Formula  System  Functional  Remark  log10 of the site-normalized net reaction rate in s⁻¹ at 150 °C, with competing channels neglected  log10 of the site-normalized net reaction rate in s⁻¹ at 250 °C, with competing channels neglected  log10 of the site-normalized net reaction rate in s⁻¹ at 350 °C, with competing channels neglected  log10 of the site-normalized net reaction rate in s⁻¹ at 450 °C, with competing channels neglected
amorphous SiO2 with 4.1 OH per nm²  reaction triazole → C2H2N3* + H* (by N-H scission, opening one of the surface's Si-O bonds; triazole = 1,2,4-triazole), 1.45 nm² cell, gas at 10 Pa  transition-state theory on HSE06-D3(BJ)//r2SCAN+rVV10  r2SCAN+rVV10 missed its lab check on sticking probabilities; one patch of a glass that a learned potential made; the product can fall back, so it assumes a further step that takes 1 s; the slab has a lower form; with estimated vibrations  -15.6  -14.8  -14.8  -14.8